{"compound": "MgZnPbTiO6", "space_group": "R3", "method": "PET-OMat-S (machine-learned potential)", "elastic modulus C44 [GPa]": 50.61, "Hill-averaged Poisson ratio": 0.319, "isotropic aggregate VP [km/s]": 5.846, "polycrystalline transverse sound velocity [km/s]": 3.014, "elastic-constant Debye temperature TD [K]": 443.1}
{"compound": "HfMnC", "space_group": "P-62m", "system": "under biaxial strain of -2.4% in the (0001) plane, other dimensions fixed", "method": "r2SCAN", "average nearest-neighbor distance [Å]": 2.242, "shortest Mn–neighbor distance in the first coordination shell [Å]": 2.106, "longest Mn–neighbour distance in the first coordination sphere [Å]": 2.610}
{"compound": "K2Tl3", "space_group": "I4/mmm", "method": "r2SCAN", "remark": "doubtful", "electronic density of states near the Fermi level (within about 0.2 eV) [states/eV per atom]": 0.199}
{"compound": "Zr3Si", "space_group": "Pmmn", "method": "r2SCAN", "ρ [g/cm^3]": 6.258, "average nearest-neighbor distance [Å]": 2.914, "a [Å]": 4.848, "lattice constant b [Å]": 5.833, "lattice parameter c [Å]": 5.662, "Zr-site bond length averaged over the 12 nearest neighbours [Å]": 3.070}
{"compound": "In2AlAs3", "space_group": "Cm", "method": "SevenNet-0 (machine-learned potential)", "remark": "without LO-TO splitting", "highest Γ-point phonon frequency [cm-1]": 310}
{"compound": "gadolinium aluminum garnet", "space_group": "Ia-3d", "system": "at the lattice parameters of Gd3Ga5O12", "method": "PBEsol", "average nearest-neighbor distance [Å]": 1.906, "mean first-shell distance ⟨R⟩ for the Al site [Å]": 1.888}
{"compound": "Pd8Ni3Pt", "space_group": "P1", "system": "uniaxial strain ε = +1.6% along [100]", "method": "PBEsol", "a [Å]": 5.301, "lattice constant b [Å]": 5.386, "lattice parameter c [Å]": 6.822, "ρ [g/cm^3]": 12.26, "average nearest-neighbor distance [Å]": 2.593, "shortest Pt–neighbor distance in the first coordination shell [Å]": 2.570}
{"compound": "lead-tin yellow type I", "space_group": "I4/mmm", "system": "at 12 gigapascals", "method": "evGW0@PBEsol", "calculated bandgap energy [eV]": 2.69}